## Ti3W2Al11 [P4mm], -2.4% uniaxial strain along [110], other dimensions held
PBE results
DOS near EF (about ±0.4 eV): 0.382 states/eV per atom

## In2AlN3 (indium aluminum nitride) [P3m1, no. 156]
PBE results
calculated VBM–CBM gap: 0.35 eV

## tin monoxide (SnO), nanosheet
RPBE results
ionisation energy: 4.82 eV

## PbSnBr2I2 [Pm, no. 6], +1.6% (001) biaxial strain
rev-vdW-DF2 results
remark: doubtful
harmonic average of the effective mass of holes over crystal directions: 2.039 m_0